With DFT-PBEsol, we obtain for GaAl2BN4 (space group P3m1) (at 3 GPa) a volume of 9.5 Å³/atom.